Simulation summary

formula & space group & functional & result \\
\hline
K2SnBr6 & P4/mnc & r2SCAN+rVV10 & per-atom electron population of the occupied K(3p) states 6.0; VBM-referenced center of mass of the occupied K 3p partial DOS -12.10 eV; per-atom electron population of the occupied Sn(5s) states 1.2; VBM-referenced center of mass of the occupied Sn 5s partial DOS -7.28 eV; per-atom electron population of the occupied Sn(5p) states 1.9; per-atom electron population of the occupied Br(4p) states 5.4 \\
Be2 Ni1 O10 Si2 Yb2 & P2$_1$/c & r2SCAN+U & per-atom electron population of the occupied Si(3p) states 0.9; VBM-referenced center of mass of the occupied Si 3p partial DOS -5.11 eV; per-atom electron population of the occupied O(2p) states 5.1; VBM-referenced center of mass of the occupied O 2p partial DOS -3.26 eV \\
Au3 Cu4 Ga2 & C2/m & r²SCAN & per-atom electron population of the occupied Ga(4p) states 2.6; occupied Ga 4p band centre relative to E$_F$ -4.30 eV \\
PdPtCu6 & P4/mmm & r²SCAN & per-atom electron population of the occupied Pd(4d) states 9.5; occupied Pd 4d band centre relative to E$_F$ -2.95 eV; per-atom electron population of the occupied Pt(5d) states 9.3; occupied Pt 5d band centre relative to E$_F$ -3.16 eV; per-atom electron population of the occupied Cu(3d) states 9.8; occupied Cu 3d band centre relative to E$_F$ -2.49 eV \\
Br3 Cl4 Pb2 Rb3 & Imm2 & r2SCAN+rVV10 & per-atom electron population of the occupied Rb(4p) states 6.0; VBM-referenced center of mass of the occupied Rb 4p partial DOS -10.24 eV; per-atom electron population of the occupied Pb(6s) states 1.9; VBM-referenced center of mass of the occupied Pb 6s partial DOS -6.56 eV; per-atom electron population of the occupied Pb(6p) states 1.4; per-atom electron population of the occupied Br(4p) states 5.5 \\
Ba2 S6 Y3 & C2/m & r2SCAN+rVV10 & per-atom electron population of the occupied Ba(5p) states 6.0; occupied Ba 5p band centre relative to E$_F$ -14.50 eV; per-atom electron population of the occupied Y(4d) states 1.9; per-atom electron population of the occupied S(3p) states 5.0; occupied S 3p band centre relative to E$_F$ -4.31 eV \\
C$_{20}$H$_{26}$CdN$_4$O$_{12}$S$_2$ & P$\bar{1}$ & r2SCAN+rVV10 & per-atom electron population of the occupied N(2p) states 3.5; VBM-referenced center of mass of the occupied N 2p partial DOS -5.12 eV; per-atom electron population of the occupied H(1s) states 0.6; VBM-referenced center of mass of the occupied H 1s partial DOS -6.00 eV; per-atom electron population of the occupied Cd(4d) states 10; VBM-referenced center of mass of the occupied Cd 4d partial DOS -5.84 eV \\
FeRuRhGe & F-43m & r²SCAN & per-atom electron population of the occupied Fe(3d) states 6.5; occupied Fe 3d band centre relative to E$_F$ -4.23 eV; per-atom electron population of the occupied Ru(4d) states 7.6; occupied Ru 4d band centre relative to E$_F$ -3.16 eV; per-atom electron population of the occupied Rh(4d) states 8.4; occupied Rh 4d band centre relative to E$_F$ -3.69 eV \\
Ga2 Sn1 Zn3 & C2/m & r²SCAN & per-atom electron population of the occupied Zn(3d) states 10; occupied Zn 3d band centre relative to E$_F$ -7.83 eV; per-atom electron population of the occupied Ga(4s) states 1.4; occupied Ga 4s band centre relative to E$_F$ -5.95 eV; per-atom electron population of the occupied Ga(4p) states 2.4; occupied Ga 4p band centre relative to E$_F$ -3.80 eV \\
Bi6 Ir1 Rh1 & P$\bar{1}$ & r2SCAN+rVV10 & per-atom electron population of the occupied Bi(6p) states 3.1; occupied Bi 6p band centre relative to E$_F$ -2.94 eV \\
Al1 B2 Ru2 & I4/mmm & r²SCAN & per-atom electron population of the occupied Ru(4d) states 7.3; occupied Ru 4d band centre relative to E$_F$ -2.66 eV; per-atom electron population of the occupied Al(3p) states 2.0; occupied Al 3p band centre relative to E$_F$ -3.37 eV; per-atom electron population of the occupied B(2p) states 2.2; occupied B 2p band centre relative to E$_F$ -4.33 eV \\
C1 Fe2 Ga1 Sc1 & Cmcm & r²SCAN & per-atom electron population of the occupied Ga(4p) states 2.6; occupied Ga 4p band centre relative to E$_F$ -3.07 eV; per-atom electron population of the occupied C(2p) states 3.4; occupied C 2p band centre relative to E$_F$ -3.58 eV \\
Ba1 Cu1 O5 Os1 & C2/c & r2SCAN+U & per-atom electron population of the occupied O(2p) states 5.0; occupied O 2p band centre relative to E$_F$ -4.16 eV \\
Rh1 Te4 Ti1 & C2/m & r2SCAN+rVV10 & per-atom electron population of the occupied Te(5p) states 4.2; occupied Te 5p band centre relative to E$_F$ -2.97 eV \\
CaAc2B10O19 & C2 & r²SCAN & per-atom electron population of the occupied O(2p) states 4.9; VBM-referenced center of mass of the occupied O 2p partial DOS -3.00 eV \\
As4 Ca2 Cu1 Pd3 & P$\bar{4}$m2 & r²SCAN & per-atom electron population of the occupied As(4p) states 3.9; occupied As 4p band centre relative to E$_F$ -3.71 eV \\
Co8O2(TeO6)(AsO4)2 & P21/c & r2SCAN+U & per-atom electron population of the occupied Co(3d) states 7.2; VBM-referenced center of mass of the occupied Co 3d partial DOS -2.97 eV; per-atom electron population of the occupied As(4s) states 0.5; VBM-referenced center of mass of the occupied As 4s partial DOS -9.95 eV; per-atom electron population of the occupied As(4p) states 1.2; VBM-referenced center of mass of the occupied As 4p partial DOS -6.15 eV \\
Fe6O5F7 & C2 & r2SCAN+U & per-atom electron population of the occupied Fe(3d) states 5.7; VBM-referenced center of mass of the occupied Fe 3d partial DOS -6.28 eV; per-atom electron population of the occupied O(2p) states 5.2; VBM-referenced center of mass of the occupied O 2p partial DOS -3.59 eV; per-atom electron population of the occupied F(2p) states 5.7; VBM-referenced center of mass of the occupied F 2p partial DOS -5.71 eV \\
As3 Cs2 & Fmmm & r2SCAN+rVV10 & per-atom electron population of the occupied Cs(5p) states 6.0; VBM-referenced center of mass of the occupied Cs 5p partial DOS -9.52 eV; per-atom electron population of the occupied As(4s) states 1.7; VBM-referenced center of mass of the occupied As 4s partial DOS -10.78 eV; per-atom electron population of the occupied As(4p) states 3.7; VBM-referenced center of mass of the occupied As 4p partial DOS -2.86 eV \\
Mn4Cu2Ga2N & P4/mmm & r²SCAN & per-atom electron population of the occupied Mn(3d) states 5.6; occupied Mn 3d band centre relative to E$_F$ -2.94 eV; per-atom electron population of the occupied Cu(3d) states 9.7; occupied Cu 3d band centre relative to E$_F$ -3.42 eV; per-atom electron population of the occupied Ga(4s) states 1.4; occupied Ga 4s band centre relative to E$_F$ -7.00 eV \\
Ag2 Ba1 Rb1 Te4 & I4mm & r2SCAN+rVV10 & per-atom electron population of the occupied Rb(4p) states 6.0; occupied Rb 4p band centre relative to E$_F$ -11.21 eV; per-atom electron population of the occupied Ag(4d) states 9.9; occupied Ag 4d band centre relative to E$_F$ -4.01 eV; per-atom electron population of the occupied Ba(5p) states 6.0; occupied Ba 5p band centre relative to E$_F$ -13.39 eV \\
Cr1 O6 Pu1 Zn1 & P$\bar{3}$1c & r2SCAN+U & per-atom electron population of the occupied Zn(3d) states 9.9; VBM-referenced center of mass of the occupied Zn 3d partial DOS -5.20 eV; per-atom electron population of the occupied Cr(3d) states 4.0; VBM-referenced center of mass of the occupied Cr 3d partial DOS -2.52 eV; per-atom electron population of the occupied Pu(6d) states 1.6; VBM-referenced center of mass of the occupied Pu 6d partial DOS -4.62 eV \\
In1 Mg1 S4 V1 & Imma & r²SCAN & per-atom electron population of the occupied In(5s) states 0.9; VBM-referenced center of mass of the occupied In 5s partial DOS -6.51 eV; per-atom electron population of the occupied In(5p) states 1.6; per-atom electron population of the occupied V(3d) states 3.5; VBM-referenced center of mass of the occupied V 3d partial DOS -1.68 eV; per-atom electron population of the occupied S(3p) states 4.9 \\
Ga3 Sr2 & Fdd2 & r²SCAN & per-atom electron population of the occupied Ga(4s) states 1.3; occupied Ga 4s band centre relative to E$_F$ -5.80 eV; per-atom electron population of the occupied Ga(4p) states 2.5; occupied Ga 4p band centre relative to E$_F$ -1.99 eV \\
Ag4 Au1 In1 & Cmmm & r²SCAN & per-atom electron population of the occupied In(5p) states 2.5; occupied In 5p band centre relative to E$_F$ -3.73 eV \\
La3 Ni2 P4 Ru2 & P$\bar{3}$m1 & r²SCAN & per-atom electron population of the occupied La(5d) states 2.2; occupied La 5d band centre relative to E$_F$ -2.70 eV; per-atom electron population of the occupied La(4f) states 0.2; occupied La 4f band centre relative to E$_F$ -1.95 eV; per-atom electron population of the occupied Ni(3d) states 8.9; occupied Ni 3d band centre relative to E$_F$ -1.91 eV \\
Ca1 Eu1 In4 Rh2 & Amm2 & r²SCAN & per-atom electron population of the occupied In(5s) states 1.1; occupied In 5s band centre relative to E$_F$ -5.85 eV; per-atom electron population of the occupied In(5p) states 2.1; occupied In 5p band centre relative to E$_F$ -2.71 eV \\
Au1 Ru5 Sc6 & Immm & r²SCAN & per-atom electron population of the occupied Sc(3d) states 1.8; occupied Sc 3d band centre relative to E$_F$ -1.86 eV; per-atom electron population of the occupied Ru(4d) states 7.6; occupied Ru 4d band centre relative to E$_F$ -1.72 eV; per-atom electron population of the occupied Au(5d) states 9.5; occupied Au 5d band centre relative to E$_F$ -5.40 eV \\
Ga1 In2 La5 & Pbam & r²SCAN & per-atom electron population of the occupied In(5p) states 2.1; occupied In 5p band centre relative to E$_F$ -1.15 eV; per-atom electron population of the occupied Ga(4s) states 1.2; occupied Ga 4s band centre relative to E$_F$ -5.89 eV; per-atom electron population of the occupied Ga(4p) states 2.0; occupied Ga 4p band centre relative to E$_F$ -1.39 eV \\
Am1 La1 Li1 O6 Sb1 & P$\bar{1}$ & r²SCAN & per-atom electron population of the occupied La(5d) states 1.1; VBM-referenced center of mass of the occupied La 5d partial DOS -3.99 eV; per-atom electron population of the occupied La(4f) states 0.2; VBM-referenced center of mass of the occupied La 4f partial DOS -3.11 eV; per-atom electron population of the occupied Am(6d) states 1.1; VBM-referenced center of mass of the occupied Am 6d partial DOS -4.09 eV \\
Ba2 N3 U1 & Cmme & r²SCAN & per-atom electron population of the occupied Ba(5p) states 5.9; VBM-referenced center of mass of the occupied Ba 5p partial DOS -13.50 eV; per-atom electron population of the occupied U(6d) states 2.2; VBM-referenced center of mass of the occupied U 6d partial DOS -3.36 eV; per-atom electron population of the occupied U(5f) states 2.8; VBM-referenced center of mass of the occupied U 5f partial DOS -2.01 eV \\
Mg3 Zn4 Zr1 & P4/mmm & r²SCAN & per-atom electron population of the occupied Zr(4d) states 4.1; occupied Zr 4d band centre relative to E$_F$ -1.89 eV; per-atom electron population of the occupied Zn(3d) states 10; occupied Zn 3d band centre relative to E$_F$ -7.62 eV \\